Relaxed structures from a DFT study of Be on Ga's site at the threading edge (a-type) dislocation in GaN (P63mc)

They can include metastable forms and reference structures, such as a clean host or a free molecule. Learned potentials proposed many of the starting structures, and made any amorphous part.

The defect in the dipole's cell (BeGa339N340, net moment 1 μB), relaxed in r2SCAN:
680
Lattice="27.1075 0 -0.0001 1.6682 27.6389 -0.0003 0 0 10.3674" pbc="T T T"
Ga 19.481 0.192 0
Ga 22.838 0.23 -0.001
Ga 16.122 0.281 0
Ga 26.237 0.378 -0.001
Ga 12.72 0.478 0
Ga 2.54 0.551 -0.001
Ga 5.943 0.691 -0.001
Ga 9.316 0.664 -0.001
Be 21.158 18.913 0.048
Ga 21.139 22.272 0.03
Ga 19.446 25.125 0.003
Ga 22.839 25.103 0.003
Ga 16.017 25.34 0.001
Ga 26.274 25.28 0
Ga 2.572 25.454 -0.001
Ga 12.628 25.528 -0.001
Ga 9.283 25.614 -0.001
N 21.161 19.373 1.595
N 18.024 8.421 1.945
N 21.158 8.374 1.945
N 24.298 8.426 1.944
N 14.929 8.562 1.945
N 27.403 8.574 1.943
N 3.317 8.803 1.934
N 11.912 8.78 1.938
N 6.133 9.2 1.886
N 9.095 9.179 1.889
N 19.624 11.163 1.935
N 22.694 11.163 1.935
N 16.585 11.304 1.938
N 25.738 11.304 1.937
N 1.622 11.542 1.936
N 13.598 11.533 1.938
N 4.558 11.836 1.921
N 10.667 11.822 1.923
N 7.617 11.947 1.917
N 21.157 13.895 1.92
N 18.145 14.025 1.928
N 24.173 14.016 1.927
N 15.181 14.292 1.938
N 27.141 14.289 1.936
N 3.015 14.531 1.933
N 12.204 14.528 1.935
N 6.069 14.665 1.932
N 9.158 14.664 1.932
N 19.681 16.688 1.908
N 22.635 16.673 1.906
N 16.771 17.041 1.935
N 25.545 17.026 1.933
N 1.439 17.25 1.938
N 13.773 17.258 1.94
N 4.505 17.388 1.939
N 7.612 17.436 1.94
N 10.716 17.392 1.94
N 18.513 19.782 1.93
N 23.795 19.765 1.927
N 26.831 19.946 1.938
N 15.478 19.97 1.941
N 2.854 20.084 1.944
N 12.36 20.104 1.946
N 6.023 20.163 1.946
N 9.2 20.171 1.947
N 19.482 0.169 1.967
N 22.836 0.201 1.966
N 16.126 0.254 1.968
N 26.235 0.342 1.963
N 12.724 0.446 1.967
N 2.537 0.516 1.964
N 9.318 0.641 1.971
N 5.942 0.667 1.97
N 17.84 2.915 1.961
N 21.154 2.887 1.96
N 24.485 2.945 1.96
N 14.499 3.031 1.964
N 0.752 3.083 1.961
N 11.097 3.233 1.968
N 4.17 3.272 1.967
N 7.636 3.444 1.981
N 19.527 5.621 1.955
N 22.788 5.628 1.954
N 16.263 5.694 1.957
N 26.07 5.714 1.956
N 12.962 5.848 1.962
N 2.288 5.878 1.96
N 9.56 6.122 1.974
N 5.703 6.153 1.972
N 21.14 22.294 2.007
N 17.581 22.533 1.966
N 24.71 22.5 1.963
N 14.201 22.739 1.959
N 28.106 22.692 1.956
N 4.323 22.828 1.955
N 7.614 22.887 1.956
N 10.897 22.859 1.957
N 19.446 25.104 1.976
N 22.842 25.081 1.975
N 26.274 25.245 1.965
N 16.019 25.309 1.967
N 2.571 25.421 1.961
N 12.629 25.502 1.964
N 5.943 25.559 1.962
N 9.283 25.592 1.963
Ga 19.774 18.486 2.533
Ga 22.538 18.467 2.531
Ga 19.49 2.019 2.591
Ga 22.828 2.049 2.59
Ga 16.149 2.104 2.591
Ga 26.199 2.18 2.591
Ga 12.761 2.293 2.594
Ga 2.496 2.356 2.593
Ga 5.927 2.528 2.597
Ga 9.336 2.503 2.597
Ga 21.158 4.729 2.59
Ga 17.878 4.758 2.59
Ga 24.447 4.785 2.589
Ga 0.663 4.918 2.589
Ga 14.577 4.873 2.59
Ga 4.057 5.111 2.594
Ga 11.204 5.075 2.595
Ga 7.645 5.312 2.634
Ga 16.428 7.533 2.592
Ga 19.576 7.46 2.59
Ga 22.743 7.466 2.59
Ga 25.9 7.551 2.59
Ga 1.901 7.701 2.591
Ga 13.33 7.676 2.592
Ga 4.91 7.915 2.591
Ga 10.318 7.891 2.593
Ga 21.159 10.205 2.589
Ga 18.066 10.255 2.59
Ga 24.255 10.259 2.589
Ga 15.019 10.403 2.59
Ga 27.308 10.413 2.589
Ga 3.194 10.643 2.585
Ga 12.03 10.626 2.587
Ga 6.111 10.99 2.585
Ga 9.113 10.974 2.586
Ga 19.62 12.982 2.585
Ga 22.695 12.981 2.585
Ga 16.59 13.136 2.587
Ga 25.732 13.135 2.586
Ga 1.601 13.386 2.585
Ga 13.617 13.38 2.586
Ga 4.575 13.648 2.587
Ga 10.647 13.637 2.588
Ga 7.613 13.748 2.587
Ga 21.154 15.689 2.576
Ga 18.132 15.839 2.584
Ga 24.184 15.827 2.583
Ga 15.199 16.137 2.586
Ga 27.12 16.131 2.584
Ga 3.011 16.359 2.588
Ga 12.207 16.357 2.589
Ga 6.07 16.485 2.588
Ga 9.154 16.484 2.589
Ga 16.906 18.876 2.587
Ga 25.403 18.857 2.585
Ga 1.336 19.082 2.585
Ga 13.873 19.093 2.587
Ga 4.459 19.217 2.587
Ga 10.761 19.222 2.588
Ga 7.613 19.264 2.587
Ga 19.235 21.522 2.584
Ga 23.051 21.499 2.584
Ga 15.819 21.784 2.583
Ga 26.478 21.754 2.581
Ga 2.699 21.91 2.585
Ga 12.513 21.932 2.586
Ga 5.983 21.994 2.586
Ga 9.246 22.003 2.587
Ga 21.141 24.176 2.588
Ga 24.601 24.334 2.587
Ga 17.683 24.372 2.587
Ga 28.019 24.521 2.587
Ga 14.28 24.576 2.588
Ga 4.285 24.662 2.588
Ga 7.618 24.725 2.589
Ga 10.936 24.697 2.589
Ga 22.83 26.943 2.591
Ga 19.46 26.968 2.591
Ga 26.233 27.085 2.591
Ga 16.056 27.155 2.591
Ga 2.535 27.257 2.591
Ga 5.933 27.404 2.591
Ga 9.292 27.441 2.592
Ga 12.654 27.35 2.592
Ga 7.607 8.462 2.716
N 22.614 18.447 4.438
N 19.697 18.465 4.442
N 21.159 4.745 4.547
N 17.881 4.774 4.548
N 24.445 4.805 4.547
N 0.657 4.941 4.548
N 16.436 7.53 4.537
N 19.578 7.462 4.538
N 22.742 7.47 4.537
N 25.892 7.55 4.535
N 1.881 7.69 4.53
N 13.348 7.664 4.533
N 4.873 7.888 4.52
N 10.352 7.863 4.523
N 7.605 8.165 4.508
N 18.061 10.245 4.531
N 21.159 10.2 4.53
N 24.259 10.251 4.53
N 15.012 10.384 4.531
N 27.315 10.396 4.53
N 3.203 10.623 4.526
N 12.02 10.603 4.528
N 6.126 10.947 4.503
N 9.097 10.929 4.505
N 19.613 12.973 4.522
N 22.701 12.973 4.521
N 16.573 13.116 4.526
N 25.748 13.116 4.524
N 1.618 13.363 4.528
N 13.6 13.355 4.53
N 4.591 13.624 4.521
N 10.631 13.612 4.522
N 7.613 13.726 4.517
N 21.154 15.688 4.504
N 18.111 15.82 4.515
N 24.204 15.81 4.513
N 15.185 16.113 4.529
N 27.134 16.109 4.528
N 3.023 16.34 4.529
N 12.194 16.337 4.531
N 6.075 16.471 4.529
N 9.149 16.47 4.529
N 25.425 18.846 4.522
N 16.885 18.863 4.526
N 1.347 19.07 4.534
N 13.862 19.079 4.536
N 4.465 19.212 4.537
N 10.756 19.215 4.537
N 7.613 19.261 4.537
N 2.698 21.923 4.548
N 12.514 21.941 4.549
N 5.983 22.007 4.547
N 9.247 22.013 4.547
N 19.491 2.042 4.555
N 16.147 2.13 4.556
N 22.83 2.075 4.554
N 26.201 2.213 4.552
N 12.758 2.324 4.559
N 2.498 2.39 4.557
N 9.332 2.527 4.568
N 5.929 2.553 4.567
N 14.582 4.891 4.551
N 4.051 5.136 4.558
N 11.207 5.099 4.56
N 7.64 5.324 4.593
N 19.224 21.523 4.569
N 23.06 21.499 4.568
N 15.82 21.791 4.555
N 26.477 21.764 4.553
N 21.139 24.195 4.571
N 17.68 24.404 4.559
N 24.602 24.369 4.557
N 14.277 24.603 4.555
N 28.02 24.554 4.552
N 4.287 24.689 4.552
N 7.619 24.747 4.552
N 10.935 24.718 4.553
N 19.457 26.994 4.562
N 22.831 26.97 4.561
N 26.236 27.12 4.555
N 16.051 27.188 4.558
N 2.538 27.293 4.554
N 5.937 27.433 4.557
N 12.649 27.379 4.559
N 9.291 27.466 4.559
Ga 19.481 0.194 5.184
Ga 22.839 0.232 5.183
Ga 16.121 0.283 5.184
Ga 26.237 0.378 5.183
Ga 12.72 0.479 5.184
Ga 2.54 0.551 5.183
Ga 5.943 0.691 5.183
Ga 9.316 0.664 5.183
Ga 17.84 2.936 5.181
Ga 21.155 2.908 5.181
Ga 24.486 2.972 5.18
Ga 0.752 3.114 5.18
Ga 14.497 3.057 5.181
Ga 4.17 3.306 5.18
Ga 11.095 3.264 5.181
Ga 7.635 3.456 5.182
Ga 19.529 5.631 5.179
Ga 22.787 5.64 5.178
Ga 16.268 5.703 5.177
Ga 26.066 5.727 5.176
Ga 2.281 5.891 5.171
Ga 12.968 5.857 5.173
Ga 9.557 6.145 5.17
Ga 5.705 6.182 5.168
Ga 18.025 8.415 5.181
Ga 21.159 8.373 5.18
Ga 24.297 8.422 5.179
Ga 14.932 8.547 5.181
Ga 27.399 8.561 5.179
Ga 3.308 8.781 5.178
Ga 11.92 8.756 5.18
Ga 6.162 9.143 5.157
Ga 9.061 9.12 5.159
Ga 19.62 11.155 5.18
Ga 22.697 11.155 5.18
Ga 16.575 11.286 5.181
Ga 25.748 11.288 5.18
Ga 1.633 11.519 5.177
Ga 13.587 11.509 5.178
Ga 4.578 11.807 5.173
Ga 10.646 11.792 5.174
Ga 7.616 11.922 5.172
Ga 21.157 13.89 5.178
Ga 18.131 14.005 5.181
Ga 24.187 13.998 5.18
Ga 15.163 14.266 5.178
Ga 27.159 14.264 5.177
Ga 3.032 14.509 5.179
Ga 12.186 14.504 5.18
Ga 6.075 14.65 5.178
Ga 9.15 14.647 5.179
Ga 19.664 16.671 5.172
Ga 22.65 16.659 5.171
Ga 16.752 17.018 5.182
Ga 25.563 17.005 5.181
Ga 1.452 17.231 5.182
Ga 13.761 17.238 5.183
Ga 4.512 17.378 5.182
Ga 7.612 17.429 5.181
Ga 10.709 17.381 5.182
Ga 23.833 19.732 5.182
Ga 18.478 19.751 5.184
Ga 26.848 19.941 5.184
Ga 15.462 19.963 5.185
Ga 2.859 20.086 5.182
Ga 12.355 20.102 5.183
Ga 6.024 20.168 5.181
Ga 9.199 20.173 5.182
Ga 21.132 22.333 5.231
Ga 24.712 22.534 5.19
Ga 17.576 22.566 5.191
Ga 28.105 22.72 5.182
Ga 4.323 22.849 5.181
Ga 14.201 22.762 5.183
Ga 7.615 22.905 5.181
Ga 10.897 22.876 5.182
Ga 19.441 25.134 5.19
Ga 22.844 25.11 5.19
Ga 16.015 25.342 5.186
Ga 26.275 25.281 5.185
Ga 2.573 25.455 5.183
Ga 12.627 25.529 5.183
Ga 5.945 25.585 5.182
Ga 9.283 25.614 5.183
Ga 21.161 19.176 5.315
N 22.837 0.203 7.15
N 26.235 0.343 7.146
N 2.537 0.517 7.148
N 17.84 2.917 7.145
N 21.154 2.888 7.144
N 24.485 2.947 7.144
N 14.498 3.032 7.147
N 0.752 3.083 7.145
N 19.527 5.622 7.139
N 22.788 5.629 7.138
N 16.263 5.696 7.141
N 26.07 5.715 7.14
N 12.962 5.849 7.146
N 2.288 5.879 7.144
N 18.024 8.423 7.129
N 21.158 8.377 7.128
N 24.297 8.428 7.128
N 14.929 8.563 7.129
N 27.403 8.575 7.127
N 3.317 8.802 7.118
N 11.912 8.78 7.121
N 6.133 9.2 7.069
N 9.095 9.178 7.073
N 19.625 11.17 7.119
N 22.693 11.169 7.119
N 16.586 11.307 7.122
N 25.737 11.307 7.121
N 1.623 11.541 7.12
N 13.598 11.533 7.122
N 4.558 11.835 7.105
N 10.667 11.821 7.107
N 7.617 11.947 7.101
N 21.158 13.914 7.105
N 18.147 14.033 7.113
N 24.172 14.024 7.112
N 15.179 14.291 7.122
N 27.143 14.287 7.12
N 3.016 14.53 7.117
N 12.203 14.526 7.119
N 6.069 14.664 7.115
N 9.158 14.663 7.116
N 19.68 16.725 7.089
N 22.636 16.71 7.087
N 16.76 17.043 7.121
N 25.557 17.028 7.119
N 1.446 17.249 7.122
N 13.767 17.257 7.124
N 4.508 17.387 7.123
N 7.612 17.436 7.124
N 10.713 17.392 7.124
N 21.163 19.499 7.086
N 18.443 19.773 7.114
N 23.871 19.753 7.111
N 26.868 19.948 7.124
N 15.444 19.973 7.126
N 2.867 20.085 7.128
N 12.347 20.105 7.13
N 6.026 20.164 7.13
N 9.197 20.171 7.13
N 24.716 22.505 7.149
N 14.196 22.743 7.143
N 28.11 22.696 7.14
N 4.324 22.829 7.139
N 7.614 22.888 7.139
N 10.895 22.86 7.141
N 26.275 25.248 7.148
N 2.572 25.423 7.144
N 12.628 25.504 7.148
N 5.943 25.56 7.146
N 9.283 25.593 7.147
N 19.482 0.171 7.151
N 16.125 0.256 7.151
N 12.724 0.447 7.151
N 9.317 0.642 7.154
N 5.942 0.668 7.154
N 11.097 3.233 7.152
N 4.17 3.272 7.15
N 7.636 3.445 7.165
N 9.56 6.122 7.157
N 5.703 6.153 7.155
N 21.135 22.322 7.184
N 17.573 22.539 7.151
N 19.443 25.11 7.161
N 22.843 25.086 7.16
N 16.018 25.312 7.151
Ga 19.49 2.021 7.775
Ga 16.148 2.106 7.776
Ga 22.828 2.05 7.775
Ga 26.2 2.181 7.775
Ga 12.761 2.294 7.778
Ga 2.496 2.357 7.777
Ga 5.927 2.529 7.78
Ga 9.336 2.504 7.781
Ga 21.158 4.73 7.773
Ga 17.878 4.759 7.774
Ga 24.447 4.786 7.773
Ga 0.663 4.919 7.773
Ga 14.577 4.874 7.774
Ga 4.057 5.111 7.777
Ga 11.204 5.075 7.779
Ga 7.645 5.312 7.817
Ga 16.429 7.535 7.775
Ga 19.576 7.462 7.774
Ga 22.743 7.468 7.774
Ga 25.9 7.552 7.774
Ga 1.901 7.701 7.775
Ga 13.33 7.677 7.776
Ga 4.91 7.914 7.774
Ga 10.318 7.891 7.777
Ga 21.159 10.209 7.773
Ga 18.067 10.258 7.774
Ga 24.254 10.262 7.773
Ga 15.02 10.405 7.774
Ga 27.307 10.415 7.773
Ga 3.194 10.643 7.769
Ga 12.03 10.625 7.77
Ga 6.112 10.989 7.768
Ga 9.113 10.974 7.77
Ga 19.623 12.992 7.77
Ga 22.693 12.99 7.769
Ga 16.592 13.141 7.772
Ga 25.73 13.139 7.771
Ga 1.602 13.385 7.769
Ga 13.617 13.379 7.77
Ga 4.576 13.647 7.771
Ga 10.646 13.636 7.772
Ga 7.613 13.747 7.771
Ga 21.155 15.719 7.759
Ga 24.179 15.843 7.763
Ga 18.137 15.855 7.764
Ga 15.196 16.137 7.771
Ga 27.124 16.131 7.77
Ga 3.014 16.357 7.772
Ga 12.204 16.356 7.773
Ga 6.071 16.484 7.772
Ga 9.153 16.483 7.773
Ga 19.738 18.526 7.791
Ga 22.577 18.506 7.788
Ga 16.88 18.888 7.781
Ga 25.432 18.869 7.78
Ga 1.352 19.082 7.773
Ga 13.857 19.093 7.775
Ga 4.466 19.216 7.772
Ga 10.755 19.222 7.773
Ga 7.613 19.264 7.772
Ga 19.232 21.496 7.761
Ga 23.051 21.467 7.758
Ga 15.815 21.782 7.765
Ga 26.482 21.752 7.763
Ga 2.701 21.91 7.768
Ga 12.51 21.932 7.769
Ga 5.983 21.995 7.77
Ga 9.245 22.003 7.771
Ga 21.14 24.183 7.786
Ga 24.601 24.334 7.774
Ga 17.682 24.373 7.774
Ga 28.019 24.523 7.772
Ga 14.279 24.578 7.773
Ga 4.286 24.663 7.772
Ga 7.618 24.726 7.773
Ga 10.935 24.698 7.773
Ga 22.83 26.946 7.776
Ga 19.459 26.971 7.776
Ga 26.233 27.086 7.775
Ga 16.055 27.157 7.776
Ga 2.535 27.258 7.775
Ga 5.933 27.404 7.775
Ga 9.292 27.442 7.775
Ga 12.654 27.351 7.776
Ga 7.607 8.461 7.9
N 19.491 2.042 9.739
N 16.147 2.129 9.74
N 22.83 2.074 9.738
N 26.201 2.213 9.736
N 12.758 2.324 9.743
N 2.498 2.39 9.741
N 21.159 4.745 9.731
N 17.881 4.773 9.732
N 24.445 4.804 9.73
N 0.657 4.941 9.732
N 14.582 4.891 9.735
N 4.051 5.137 9.742
N 11.207 5.099 9.744
N 16.436 7.529 9.72
N 19.578 7.462 9.721
N 22.742 7.469 9.721
N 25.892 7.55 9.718
N 1.881 7.691 9.714
N 13.348 7.664 9.716
N 4.873 7.888 9.704
N 10.352 7.864 9.707
N 7.605 8.165 9.692
N 18.06 10.244 9.715
N 21.159 10.199 9.714
N 24.26 10.25 9.714
N 15.012 10.385 9.715
N 27.315 10.397 9.713
N 3.202 10.624 9.71
N 12.021 10.604 9.712
N 6.126 10.947 9.687
N 9.098 10.929 9.689
N 19.613 12.969 9.705
N 22.702 12.969 9.704
N 16.575 13.117 9.71
N 25.746 13.117 9.708
N 1.615 13.365 9.712
N 13.602 13.357 9.714
N 4.59 13.625 9.705
N 10.631 13.613 9.706
N 7.613 13.727 9.701
N 21.154 15.674 9.684
N 18.12 15.822 9.695
N 24.195 15.812 9.693
N 15.193 16.118 9.715
N 27.126 16.114 9.714
N 3.019 16.342 9.714
N 12.197 16.339 9.715
N 6.074 16.472 9.713
N 9.15 16.47 9.713
N 19.793 18.466 9.69
N 22.516 18.45 9.686
N 16.933 18.875 9.724
N 25.375 18.858 9.722
N 1.331 19.073 9.723
N 13.878 19.081 9.725
N 4.459 19.212 9.722
N 10.761 19.216 9.723
N 7.613 19.261 9.722
N 19.227 21.541 9.743
N 23.058 21.521 9.739
N 15.823 21.793 9.737
N 26.474 21.767 9.734
N 2.696 21.922 9.732
N 12.516 21.941 9.733
N 5.982 22.006 9.73
N 9.247 22.013 9.731
N 17.68 24.405 9.745
N 24.603 24.371 9.743
N 14.278 24.603 9.739
N 28.019 24.553 9.737
N 4.287 24.688 9.736
N 7.619 24.746 9.736
N 10.935 24.718 9.737
N 19.458 26.991 9.747
N 22.83 26.967 9.746
N 26.236 27.121 9.739
N 16.051 27.188 9.743
N 2.538 27.292 9.738
N 5.937 27.432 9.741
N 12.649 27.378 9.743
N 9.292 27.465 9.742
N 9.332 2.527 9.752
N 5.929 2.553 9.751
N 7.64 5.324 9.776
N 21.139 24.18 9.766
Ga 6.162 9.144 10.34
Ga 9.062 9.12 10.343
Ga 19.677 16.683 10.349
Ga 22.637 16.672 10.347
Ga 17.84 2.936 10.365
Ga 21.155 2.908 10.365
Ga 24.486 2.971 10.364
Ga 0.752 3.114 10.364
Ga 14.498 3.056 10.364
Ga 4.17 3.306 10.364
Ga 11.095 3.264 10.364
Ga 7.635 3.456 10.366
Ga 19.529 5.631 10.362
Ga 22.787 5.639 10.362
Ga 16.268 5.703 10.361
Ga 26.066 5.727 10.359
Ga 2.281 5.891 10.354
Ga 12.969 5.857 10.357
Ga 9.557 6.146 10.353
Ga 5.705 6.182 10.352
Ga 18.024 8.415 10.364
Ga 21.159 8.371 10.363
Ga 24.297 8.421 10.363
Ga 14.933 8.548 10.365
Ga 27.399 8.562 10.363
Ga 3.307 8.781 10.361
Ga 11.92 8.757 10.364
Ga 19.62 11.153 10.363
Ga 22.698 11.153 10.363
Ga 16.576 11.287 10.364
Ga 25.747 11.289 10.362
Ga 1.632 11.52 10.36
Ga 13.588 11.51 10.362
Ga 4.577 11.808 10.357
Ga 10.646 11.793 10.358
Ga 7.616 11.923 10.356
Ga 21.157 13.886 10.357
Ga 18.134 14.009 10.36
Ga 24.184 14.002 10.36
Ga 15.166 14.269 10.361
Ga 27.155 14.268 10.36
Ga 3.03 14.51 10.362
Ga 12.188 14.505 10.363
Ga 9.151 14.648 10.363
Ga 6.075 14.65 10.362
Ga 16.768 17.027 10.357
Ga 25.547 17.014 10.356
Ga 1.445 17.233 10.365
Ga 13.767 17.239 10.366
Ga 4.509 17.378 10.365
Ga 7.612 17.429 10.365
Ga 10.711 17.381 10.366
Ga 18.59 19.748 10.356
Ga 23.716 19.732 10.353
Ga 26.815 19.94 10.361
Ga 15.494 19.961 10.363
Ga 2.849 20.085 10.365
Ga 12.365 20.101 10.366
Ga 6.022 20.167 10.365
Ga 9.201 20.173 10.366
Ga 24.702 22.527 10.359
Ga 17.588 22.557 10.361
Ga 28.1 22.717 10.363
Ga 4.321 22.848 10.364
Ga 14.205 22.759 10.364
Ga 7.615 22.904 10.365
Ga 10.899 22.874 10.365
Ga 5.944 25.584 10.366
